According to the Bethe-Salpeter equation (on r2SCAN's bands), BaO4Y2 in #62 has a binding energy of the lowest singlet exciton by the Bethe-Salpeter equation of 0.444 eV, a separation of the lowest singlet from the first that isn't dark of 257 meV and a height of the lowest singlet exciton above the lowest triplet of 25.7 meV.
According to the Bethe-Salpeter equation (on r2SCAN's bands), Ba7O72TeTi32 in #38 (gap: HSE06) has a binding energy of the lowest singlet exciton by the Bethe-Salpeter equation of 0.589 eV and a height of the lowest singlet exciton above the lowest triplet of 6.4 meV.
At the the Bethe-Salpeter equation (on r2SCAN's bands) level, Ge2NbOF7 in Pc (gap: HSE06) shows a binding energy of the lowest singlet exciton by the Bethe-Salpeter equation of 1.580 eV, a height of the first bright exciton above the lowest singlet of 224 meV, a separation of the lowest singlet from the first that isn't dark of 224 meV, a total oscillator strength of the first bright exciton of 0.15 per nm³, a best-polarised oscillator strength of the first bright exciton of 0.5 per nm³ and a height of the lowest singlet exciton above the lowest triplet of 241.8 meV.
At the the Bethe-Salpeter equation (on r2SCAN's bands) level, GaIn3O6 in #148 shows a binding energy of the lowest singlet exciton by the Bethe-Salpeter equation of 0.185 eV, a separation of the lowest singlet from the first that isn't dark of 185 meV and a height of the lowest singlet exciton above the lowest triplet of 7.7 meV.
At the the Bethe-Salpeter equation (on r2SCAN's bands) level, Cu3ZnInSnO6 in C2 shows a binding energy of the lowest singlet exciton by the Bethe-Salpeter equation of 0.207 eV, a separation of the lowest singlet from the first that isn't dark of 207 meV and a height of the lowest singlet exciton above the lowest triplet of 82.6 meV.
According to the Bethe-Salpeter equation (on r2SCAN's bands), Li3VO4 in Pmn21 (gap: G0W0) has a binding energy of the lowest singlet exciton by the Bethe-Salpeter equation of 2.835 eV, a height of the first bright exciton above the lowest singlet of 328 meV, a separation of the lowest singlet from the first that isn't dark of 319 meV, a total oscillator strength of the first bright exciton of 0.24 per nm³, a best-polarised oscillator strength of the first bright exciton of 0.7 per nm³ and a height of the lowest singlet exciton above the lowest triplet of 363.0 meV.
According to the Bethe-Salpeter equation (on r2SCAN's bands), BCa3O3Sb in #194 (gap: HSE06) has a binding energy of the lowest singlet exciton by the Bethe-Salpeter equation of 0.619 eV, a height of the first bright exciton above the lowest singlet of 139 meV, a separation of the lowest singlet from the first that isn't dark of 139 meV, a total oscillator strength of the first bright exciton of 4.07 per nm³, a best-polarised oscillator strength of the first bright exciton of 6.1 per nm³ and a height of the lowest singlet exciton above the lowest triplet of 113.0 meV.
According to the Bethe-Salpeter equation (on r2SCAN's bands), AlB3O9Sr3 in #148 has a binding energy of the lowest singlet exciton by the Bethe-Salpeter equation of 1.395 eV, a height of the first bright exciton above the lowest singlet of 785 meV, a separation of the lowest singlet from the first that isn't dark of 6 meV, a total oscillator strength of the first bright exciton of 0.18 per nm³, a best-polarised oscillator strength of the first bright exciton of 0.5 per nm³ and a height of the lowest singlet exciton above the lowest triplet of 154.2 meV.
According to the Bethe-Salpeter equation (on r2SCAN's bands), PdHf7O16 in Cc (gap: HSE06) has a binding energy of the lowest singlet exciton by the Bethe-Salpeter equation of 1.126 eV, a total oscillator strength of the first bright exciton of 0.12 per nm³, a best-polarised oscillator strength of the first bright exciton of 0.4 per nm³ and a height of the lowest singlet exciton above the lowest triplet of 503.4 meV.
According to the Bethe-Salpeter equation (on r2SCAN's bands), AlLiO2 in #122 (gap: G0W0) has a binding energy of the lowest singlet exciton by the Bethe-Salpeter equation of 0.856 eV, a height of the first bright exciton above the lowest singlet of 0.000 meV, a separation of the lowest singlet from the first that isn't dark of 0.000 meV, a total oscillator strength of the first bright exciton of 4.11 per nm³, a best-polarised oscillator strength of the first bright exciton of 12.3 per nm³ and a height of the lowest singlet exciton above the lowest triplet of 281.0 meV.
At the the Bethe-Salpeter equation (on r2SCAN's bands) level, AlCl6Ir in #5 (gap: HSE06) shows a binding energy of the lowest singlet exciton by the Bethe-Salpeter equation of 1.999 eV, a height of the first bright exciton above the lowest singlet of 1496 meV, a separation of the lowest singlet from the first that isn't dark of 609 meV, a total oscillator strength of the first bright exciton of 0.30 per nm³, a best-polarised oscillator strength of the first bright exciton of 0.4 per nm³ and a height of the lowest singlet exciton above the lowest triplet of 405.0 meV.
At the the Bethe-Salpeter equation (on r2SCAN's bands) level, Zn7Ge(SH)8Cl8 in P1 (gap: HSE06) shows a binding energy of the lowest singlet exciton by the Bethe-Salpeter equation of 1.104 eV, a height of the first bright exciton above the lowest singlet of 0.000 meV, a separation of the lowest singlet from the first that isn't dark of 0.000 meV, a total oscillator strength of the first bright exciton of 0.48 per nm³, a best-polarised oscillator strength of the first bright exciton of 1.4 per nm³ and a height of the lowest singlet exciton above the lowest triplet of 964.6 meV.
At the the Bethe-Salpeter equation (on r2SCAN's bands) level, Ca6O26P6Sr4 in #147 (gap: HSE06) shows a binding energy of the lowest singlet exciton by the Bethe-Salpeter equation of 2.684 eV, a separation of the lowest singlet from the first that isn't dark of 0.000 meV and a height of the lowest singlet exciton above the lowest triplet of 860.7 meV.
According to the Bethe-Salpeter equation (on r2SCAN's bands), normal spinel Mg2O4Sn in #227 (gap: HSE06) has a binding energy of the lowest singlet exciton by the Bethe-Salpeter equation of 0.357 eV, a height of the first bright exciton above the lowest singlet of 0.000 meV, a separation of the lowest singlet from the first that isn't dark of 0.000 meV, a total oscillator strength of the first bright exciton of 1.74 per nm³ and a best-polarised oscillator strength of the first bright exciton of 1.7 per nm³.
According to the Bethe-Salpeter equation (on r2SCAN's bands), F12InNa3Zn4 in #146 (gap: G0W0) has a binding energy of the lowest singlet exciton by the Bethe-Salpeter equation of 1.271 eV, a height of the first bright exciton above the lowest singlet of 0.000 meV, a separation of the lowest singlet from the first that isn't dark of 0.000 meV, a total oscillator strength of the first bright exciton of 1.73 per nm³, a best-polarised oscillator strength of the first bright exciton of 5.2 per nm³ and a height of the lowest singlet exciton above the lowest triplet of 986.0 meV.
At the the Bethe-Salpeter equation (on r2SCAN's bands) level, InAsO4 in Pnma shows a binding energy of the lowest singlet exciton by the Bethe-Salpeter equation of 0.458 eV, a height of the first bright exciton above the lowest singlet of 62 meV, a separation of the lowest singlet from the first that isn't dark of 0.000 meV, a total oscillator strength of the first bright exciton of 0.20 per nm³ and a best-polarised oscillator strength of the first bright exciton of 0.6 per nm³.
At the the Bethe-Salpeter equation (on r2SCAN's bands) level, NaAlO2 in Pna21 (gap: HSE06) shows a binding energy of the lowest singlet exciton by the Bethe-Salpeter equation of 0.983 eV, a separation of the lowest singlet from the first that isn't dark of 55 meV and a height of the lowest singlet exciton above the lowest triplet of 163.0 meV.
At the the Bethe-Salpeter equation (on r2SCAN's bands) level, InK9N60Rb10 in #1 (gap: HSE06) shows a binding energy of the lowest singlet exciton by the Bethe-Salpeter equation of 2.223 eV and a height of the lowest singlet exciton above the lowest triplet of 948.3 meV.
According to the Bethe-Salpeter equation (on r2SCAN's bands), Bi6F22Ti in #2 has a binding energy of the lowest singlet exciton by the Bethe-Salpeter equation of 1.468 eV, a separation of the lowest singlet from the first that isn't dark of 163 meV and a height of the lowest singlet exciton above the lowest triplet of 333.2 meV.
At the the Bethe-Salpeter equation (on r2SCAN's bands) level, Al12CdO24Sn5 in #6 shows a binding energy of the lowest singlet exciton by the Bethe-Salpeter equation of 0.872 eV, a total oscillator strength of the first bright exciton of 0.13 per nm³, a best-polarised oscillator strength of the first bright exciton of 0.4 per nm³ and a height of the lowest singlet exciton above the lowest triplet of 143.1 meV.
According to the Bethe-Salpeter equation (on r2SCAN's bands), B3BiO6 in #5 (gap: HSE06) has a binding energy of the lowest singlet exciton by the Bethe-Salpeter equation of 0.843 eV, a height of the first bright exciton above the lowest singlet of 0.000 meV, a separation of the lowest singlet from the first that isn't dark of 0.000 meV, a total oscillator strength of the first bright exciton of 2.04 per nm³, a best-polarised oscillator strength of the first bright exciton of 6.1 per nm³ and a height of the lowest singlet exciton above the lowest triplet of 621.5 meV.
At the the Bethe-Salpeter equation (on r2SCAN's bands) level, FH5K6S4Si2 in #4 shows a binding energy of the lowest singlet exciton by the Bethe-Salpeter equation of 1.019 eV, a height of the first bright exciton above the lowest singlet of 0.000 meV, a separation of the lowest singlet from the first that isn't dark of 0.000 meV and a height of the lowest singlet exciton above the lowest triplet of 510.6 meV.
At the the Bethe-Salpeter equation (on r2SCAN's bands) level, Lu15O48PbTcW7 in #1 shows a binding energy of the lowest singlet exciton by the Bethe-Salpeter equation of 0.836 eV and a height of the lowest singlet exciton above the lowest triplet of 254.4 meV.
According to the Bethe-Salpeter equation (on r2SCAN's bands), Au4Sb4P8IF47 in P1 has a binding energy of the lowest singlet exciton by the Bethe-Salpeter equation of 2.092 eV, a height of the first bright exciton above the lowest singlet of 633 meV, a separation of the lowest singlet from the first that isn't dark of 633 meV, a total oscillator strength of the first bright exciton of 0.13 per nm³, a best-polarised oscillator strength of the first bright exciton of 0.4 per nm³ and a height of the lowest singlet exciton above the lowest triplet of 292.0 meV.